Calculated properties

formula & case & method & remark & result \\
\hline
amorphous HfO$_2$ surface with an OH density of 6.7 nm⁻² & reaction O-H* + Y(MeCp)3 → O-Y(MeCp)2* + MeCpH (Y(MeCp)3 = tris(methylcyclopentadienyl)yttrium), surface cell area 1.19 nm², p = 10 Pa & transition-state theory on ωB97M-V//r²SCAN+rVV10 & r2SCAN+rVV10 missed its lab check on sticking probabilities; a lower path may exist; crowded by its periodic images; one patch of a glass that a learned potential made & log10 of net reaction events per site per second at 150 °C, disregarding competing reactions 3.1; log10 of net reaction events per site per second at 250 °C, disregarding competing reactions 3.9; log10 of net reaction events per site per second at 350 °C, disregarding competing reactions 3.2; log10 of net reaction events per site per second at 450 °C, disregarding competing reactions 2.4 \\
hydroxylated SiO$_2$(101) in the α-cristobalite phase with 4.9 single (Q³) silanol sites per nm² & reaction O-[C3H9Si]* + MoCl5 → O-MoCl4* + [C3H9Si]Cl at a full inhibitor layer of (dimethylamino)trimethylsilane (bound by SiMe3(NMe2) + H* → SiC3H9* + C2H7N; 2.5 per nm²), less one molecule per cell,, surface cell area 1.63 nm² & r²SCAN+rVV10 & not checked against measurements & reaction energy from the separated reactants to the adsorbed products -0.05 eV; ΔE$_r$ for non-interacting reactants going to non-interacting products -0.21 eV \\
amorphous Al$_2$O$_3$ surface with an OH density of 7.2 nm⁻² & MoCl5 adsorbed on a full inhibitor layer of FC6H4NH2 (bound by FC6H4NH2 + OH* → C6H5NF* + H2O; 3.6 per nm²), less one molecule per cell,, surface cell area 1.11 nm² & transition-state theory on optB88-vdW//r²SCAN+rVV10 & not checked against measurements; one patch of a glass that a learned potential made; the slab has a lower form; with estimated vibrations & Arrhenius activation energy E$_a$,des for desorption of the intact molecule, T = 400 °C 1.16 eV; log10[k$_{des}$,mol (s⁻¹)] at 250 °C 7.9; log10[k$_{des}$,mol (s⁻¹)] at 400 °C 10.4; log10[k$_{des}$,mol (s⁻¹)] at 550 °C 12.0 \\
a-Si$_3$N$_4$ slab terminated by NH$_2$ (4.3 nm⁻²) and NH (4.3 nm⁻²) & tetrakis(dimethylamido)hafnium adsorbed on a full inhibitor layer of (3-aminopropyl)triethoxysilane (bound by APTES → SiC9H22NO3* + H*; 1.7 per nm²), surface cell area 1.16 nm² & r²SCAN+rVV10 & not checked against measurements; one patch of a glass that a learned potential made; the reference layer relaxed to a lower form; the slab has a lower form & molecular E$_{ads}$, negative for exothermic adsorption -0.95 eV \\
bare Ru(0001) & bis(ethylcyclopentadienyl)ruthenium adsorbed on a full inhibitor layer of (dimethylamino)dimethyl(3,3,3-trifluoropropyl)silane (bound by SiMe2(C2H4CF3)(NMe2) → SiC7H15NF3* + ½ H2; 1.9 per nm²), less one molecule per cell,, 1.57 nm² cell, gas at 10 Pa & transition-state theory on optB88-vdW//r²SCAN+rVV10 & not checked against measurements; with estimated vibrations & log10 of the equilibrium fractional coverage by the intact molecule at 250 °C, ignoring reactions 0.0 \\
pristine W(110) & reaction Mo(C6H6)2 → C12H11Mo* + H* (by C-H scission) at a full inhibitor layer of acetylacetone (enol) (bound by Hacac → C5H7O2* + ½ H2; 2.7 per nm²), surface cell area 1.48 nm², p = 10 Pa & transition-state theory on r²SCAN+rVV10 & not checked against measurements; a structure isn't fully relaxed; an unconfirmed saddle; assumes that the H is carried off; the top may be a constrained point on the way into the layer; with estimated vibrations & log10 of net reaction events per site per second at 150 °C, disregarding competing reactions -27.4; log10 of net reaction events per site per second at 250 °C, disregarding competing reactions -22.3; log10 of net reaction events per site per second at 350 °C, disregarding competing reactions -18.8 \\
bare Cu(111) & reaction [C4H10Si]H* + Ru(EtCp)2 → [C4H10Si]Ru(EtCp)* + EtCpH (Ru(EtCp)2 = bis(ethylcyclopentadienyl)ruthenium) at a full inhibitor layer of butylsilane (bound by SiH3(nBu) → SiC4H11* + ½ H2; 6.1 per nm²), 1.48 nm² cell, gas at 10 Pa & transition-state theory on optB88-vdW//r²SCAN+rVV10 & not checked against measurements; from a constrained structure, not a true saddle; the final products' energy is unknown; with estimated vibrations & log10 of net reaction events per site per second at 150 °C, disregarding competing reactions -114.4; log10 of net reaction events per site per second at 250 °C, disregarding competing reactions -92.7; log10 of net reaction events per site per second at 350 °C, disregarding competing reactions -77.8 \\
pristine TiN(100) & reaction Ru(tmm)(CO)3 → Ru(tmm)(CO)2* + CO* (Ru(tmm)(CO)3 = tricarbonyl(trimethylenemethane)ruthenium) at a full inhibitor layer of isopropanol (bound by iPrOH → C3H7O* + ½ H2; 5.0 per nm²), surface cell area 1.78 nm², p = 10 Pa & transition-state theory on optB88-vdW//r²SCAN+rVV10 & not checked against measurements; the product can fall back, so it assumes a further step that takes 1 s; with estimated vibrations & log10 of net reaction events per site per second at 150 °C, disregarding competing reactions -22.7; log10 of net reaction events per site per second at 250 °C, disregarding competing reactions -19.2; log10 of net reaction events per site per second at 350 °C, disregarding competing reactions -18.1 \\